| Formula | System | Method | Remark | Result |
|---|---|---|---|---|
| a-Al2O3-coated a-In3GaZn2O8 | O atom (bonded to 1 Zn at 1.96 Å, 2 In at 2.10 to 2.16 Å and 1 Ga at 2.14 Å; 5.0 Å from the defect's centre; 6.8 Å into the amorphous In3GaZn2O8 from the interface) at an O vacancy (charge +2; 6.8 Å into the amorphous In3GaZn2O8 from the interface) in a stack | r2SCAN ΔSCF on HSE06 geometries | atoms' shifts narrowly missed their lab check; one small model of the interface; includes a wider rearrangement of the stack; an unsure alignment | O 1s binding energy shift relative to the average inside the defect-free amorphous In3GaZn2O8 0.10 eV |
| monoclinic HfO2(001) on amorphous SiO2 | O atom (bonded to 3 Hf at 2.05 to 2.14 Å; 0.4 Å from the defect's centre; 3.2 Å into the monoclinic HfO2 from the interface) at an O vacancy (charge +2; 3.5 Å into the monoclinic HfO2 from the interface) in a stack | PBEsol ΔSCF on HSE06 geometries | atoms' shifts narrowly missed their lab check; one small model of the interface; atoms move off their sites; the defect has rebonded away from its first site | O 1s XPS peak shift on the binding-energy scale, measured from the mean position inside the defect-free monoclinic-phase HfO2 0.64 eV; initial-state contribution to the O 1s core-level shift relative to the average line inside defect-free monoclinic HfO2 0.64 eV; final-state contribution to the O 1s core-level shift relative to the average line inside defect-free monoclinic HfO2 0.00 eV |
| B1 magnesium oxide | Ti_Mg–V_Mg center, charge 0, atom: O with 1 Ti at 1.89 Å and 4 Mg at 2.05 to 2.25 Å, 1.9 Å from the defect | r2SCAN ΔSCF | such values missed their lab check | binding-energy shift of the O 1s photoemission peak from its position in the defect-free material 0.32 eV; initial-state term of ΔEB(O 1s) (defective minus perfect crystal) 0.89 eV; core-hole screening component of the oxygen 1s XPS chemical shift vs. the defect-free crystal -0.57 eV |
| zinc blende aluminum arsenide | O_As–H_i center, charge +2, atom: O with 1 H at 0.98 Å and 2 Al at 1.93 Å, part of the defect | PBEsol ΔSCF on r2SCAN geometries | such values missed their lab check; one k-point can split like atoms by about 0.3 eV | O 1s XPS chemical shift vs. O on the As site (q = +1) 1.51 eV |
| amorphous Ga-Zn oxide (Ga:Zn = 1:5) | O atom (neighbours Ga at 1.87 Å (which has 4 O), Zn at 1.99 Å (4 O), Zn at 2.01 Å (3 O), Zn at 2.05 Å (5 O); 3.15 Å from the defect) at an O vacancy holding one H (charge +1; as H on metal; the missing O was bonded to 2 Ga and 1 Zn; nearest metals Ga at 1.7 Å, Zn at 2.0 Å, Ga at 2.9 Å, Zn at 3.1 Å and Ga at 3.4 Å) | LAK ΔSCF on r2SCAN geometries | not checked against measurements; a learned potential made the glass; without the cell's charged background, about 0.2 eV higher per unit of positive charge | O 1s XPS binding energy shift vs. the mean over O atoms in the defect-free film 0.38 eV |
| amorphous indium zinc oxide with an atomic In:Zn ratio of 1:3 | O atom (neighbours Zn at 1.92 Å (which has 4 O), Zn at 1.93 Å (4 O), Zn at 1.97 Å (4 O), Zn at 1.97 Å (3 O); 2.5 Å from the defect) at an O vacancy with one H 2.4 Å away (charge -1; as H on metal; the missing O was bonded to 1 In and 3 Zn; the metals nearest to the vacant site are In at 1.7 Å, Zn at 1.8 Å, Zn at 2.0 Å, Zn at 2.3 Å and In at 3.3 Å) | HSE06 ΔSCF on r2SCAN geometries | not checked against measurements; a learned potential made the glass; it may ionize in a larger cell; metals trap two of the electrons, and in HSE06 such forms are almost never as stable as charge +1; without the cell's charged background, about 0.2 eV higher per unit of positive charge | O 1s XPS binding energy shift vs. the mean over O atoms in the defect-free film -0.52 eV |
| silanol-terminated SiO2 (α-cristobalite, (101) face) with 4.9 single ≡Si–OH sites per nm² | O atom (in H3O2Si; bonded to O and Si) of the adsorbed product of the step O-SiH3* + H2O2 → O-SiH2(OOH)* + H2 (earlier: SiH3(NiPr2) binds at O-H and loses NiPr2 as HNiPr2), surface concentration Γ = 0.61 nm⁻² | r2SCAN ΔSCF on r2SCAN+rVV10 geometries | not checked against measurements; the product may have lower forms; less sure, as electrons probably drifted into a level that the hole pulls down | O 1s XPS chemical shift vs. O bonded to both H and O in the free H2O2 molecule -1.72 eV; O 1s CLS final-state component relative to gas-phase H2O2 O bound to H and O -1.77 eV |
| amorphous In-Ga-Zn oxide (In:Ga:Zn = 4:1:1) | O atom (of a hydroxyl; neighbours Ga at 1.94 Å (which has 4 O), In at 2.20 Å (3 O), In at 2.32 Å (6 O); H at 1.019 Å; 1.02 Å from the defect) at interstitial H (charge -1; as a hydroxyl; nearest metals Ga at 2.5 Å, Ga at 2.5 Å, In at 2.6 Å, In at 2.7 Å and In at 2.8 Å) | LAK ΔSCF on r2SCAN geometries | a learned potential made the glass; the structure isn't a minimum in HSE06; metals trap two of the electrons, and in HSE06 such forms are almost never as stable as charge +1; without the cell's charged background, about 0.2 eV higher per unit of positive charge | O 1s XPS binding energy shift vs. the mean over O atoms in the defect-free film 2.07 eV |
| amorphous Ga2O3 | O atom (neighbours Ga at 1.86 Å (which has 4 O), Ga at 1.88 Å (5 O), Ga at 1.95 Å (5 O)), defect-free, quenched sample 6 | LAK ΔSCF on r2SCAN geometries | not checked against measurements; a learned potential made the glass | O 1s XPS binding energy shift vs. the mean over O atoms in the defect-free film 0.31 eV |
| amorphous indium gallium oxide with an atomic In:Ga ratio of 1:2 | O atom (of those within 4 Å) whose 1s level changes most at an O vacancy (charge 0) | r2SCAN ΔSCF | not checked against measurements; a learned potential made the glass; some sites may ionize in a larger cell; some sites include a lasting rearrangement of the glass | ΔBE(O 1s) vs. the defect-free film's O mean, avg. of the 3 sites bonded to 2 In + 2 Ga -0.01 eV; ΔBE(O 1s) vs. the defect-free film's O mean, avg. of the 14 sites bonded to 1 In + 2 Ga 0.04 eV |
| amorphous In-Ga-Zn oxide (In:Ga:Zn = 3:1:2) | O atom (neighbours Zn at 1.89 Å (which has 4 O), Zn at 1.91 Å (5 O), In at 2.10 Å (6 O); 3.59 Å from the defect) at an O vacancy with one H 3.3 Å away (charge -1; as H on metal; the missing O was bonded to 3 In and 1 Zn; the metals nearest to the vacant site are In at 1.7 Å, In at 2.1 Å, In at 2.5 Å, In at 2.7 Å and Zn at 3.7 Å) | r2SCAN ΔSCF | not checked against measurements; a learned potential made the glass; it may ionize in a larger cell; metals trap two of the electrons, and in HSE06 such forms are almost never as stable as charge +1; without the cell's charged background, about 0.2 eV higher per unit of positive charge | O 1s XPS binding energy shift vs. the mean over O atoms in the defect-free film -0.81 eV |
| pristine (0001) facet of β-phase Si3N4 | O atom (bonded to C, and to Si of the surface) of intact adsorbed HCOOH, surface concentration Γ = 0.67 nm⁻² | HSE06 ΔSCF on r2SCAN+rVV10 geometries | not checked against measurements; the surface is metastable, as it has a lower form; at best metastable, as a reacted form is lower | O 1s XPS chemical shift referenced to the O atom bonded to C in the free HCOOH molecule -1.45 eV |
| hydroxylated bixbyite Y2O3(111), with 3.1 bridging OH per nm² | O atom (in C2F3O2; bonded to C, and to 2 Y of the surface) of the adsorbed product of the step OH* + CF3COOH → O2CCF3* + H2O, coverage 0.52 per nm² | HSE06 ΔSCF on r2SCAN+rVV10 geometries | not checked against measurements; the product may have lower forms | O 1s XPS chemical shift referenced to the O atom bonded to C in the free CF3COOH molecule -2.85 eV |
| a-ZrO2-coated a-Al2O3 | O atom (bonded to 3 Zr at 2.06 to 2.29 Å; 3.2 Å from the defect's centre; 5.8 Å into the amorphous ZrO2 from the other interface) at an O vacancy (charge +1; spin moment 1 μB; 5.7 Å into the amorphous ZrO2 from the interface) in a stack | r2SCAN ΔSCF on HSE06 geometries | atoms' shifts narrowly missed their lab check; one small model of the interface; the mean of any spin-split line | O 1s binding energy shift relative to the average inside the defect-free amorphous ZrO2 -0.04 eV |
| a-HfO2-coated a-InGaZnO4 | O atom (bonded to 1 Sn at 2.07 Å and 3 In at 2.11 to 2.35 Å; bonded to the added Sn; 3.3 Å into the amorphous InGaZnO4 from the interface) at Sn on Ga's site (charge +1; 3.3 Å into the amorphous InGaZnO4 from the interface) in a stack | r2SCAN ΔSCF on HSE06 geometries | atoms' shifts narrowly missed their lab check; one small model of the interface; includes a wider rearrangement of the stack | O 1s BE shift vs. the same atom without the defect 0.38 eV |
| GeO2 on Ge(001) (model 2) | O atom (bonded to 2 Ge at 1.72 to 1.81 Å with an angle of 117°; 2.5 Å from the defect's centre; 3.2 Å into the amorphous GeO2 from the interface) at an O dangling bond (backed by one Ge) (charge -1; 4.4 Å into the amorphous GeO2 from the interface) in a stack | r2SCAN ΔSCF on HSE06 geometries | atoms' shifts narrowly missed their lab check; one small model of the interface | O 1s BE shift vs. the same atom without the defect -1.66 eV |